{"formula": "Ti4RhCo", "sg": "P4/mmm", "xc": "SevenNet-l3i5 (machine-learned potential)", "shear modulus (Hill average) [GPa]": 37.16, "Young's modulus (Hill average) [GPa]": 103.4, "elastic constant C11 [GPa]": 243.1, "elastic constant C12 [GPa]": 153.1, "elastic constant C13 [GPa]": 134.1, "elastic constant C33 [GPa]": 158.2}